Simulation summary

crystal; space group; case; method; band gap of the r2SCAN run from which G0W0 starts [eV]
Li24Zr6O19(O2)5; Cm, No. 8; start: r²SCAN; derived from DFT (r²SCAN); 2.95
Ni3O4; Cmmm, No. 65; start: r²SCAN; DFT (r²SCAN); 0.72
RbZnAlF6; Imma, No. 74; -; derived from DFT (r²SCAN); 5.63
Rb12GaGe4VS18; Cm, No. 8; start: r²SCAN; derived from DFT (r²SCAN); 1.68
BaV2F12; R-3m, No. 166; -; derived from DFT (r²SCAN); 3.48